Simulation summary

## hydroxylated hexagonal La2O3(0001), with 10.0 OH per nm², reaction [C6H6N]* + HfCl4 → Cl* + [C6H6N]HfCl3 at a full inhibitor layer of aniline (bound by aniline + OH* → C6H6N* + H2O; 3.3 per nm²), 1.20 nm² cell
rev-vdW-DF2//r²SCAN+rVV10 results
remark: not checked against measurements; from a constrained structure, not a true saddle; the constraint may raise the top; the products lie above the transition state; the slab has a lower form; the surface has many forms, and lower ones may exist
apparent barrier (transition state vs. separated reactants): -0.12 eV

## amorphous Al2O3 with 7.2 OH per nm², reaction [C6H5N]H* + ZnEt2 → [C6H5N]ZnEt* + C2H6 (ZnEt2 = diethylzinc) at a full inhibitor layer of aniline (bound by aniline + OH* → C6H6N* + H2O; 4.5 per nm²), less one molecule per cell,, 1.11 nm² cell, gas at 10 Pa
transition-state theory on rev-vdW-DF2//r²SCAN+rVV10 results
remark: not checked against measurements; an unconfirmed saddle; crowded by its periodic images; one patch of a glass that a learned potential made; the slab has a lower form; with estimated vibrations
log10 of the surface reaction rate constant relative to the adsorbed state, k in s⁻¹, T = 250 °C: -2.9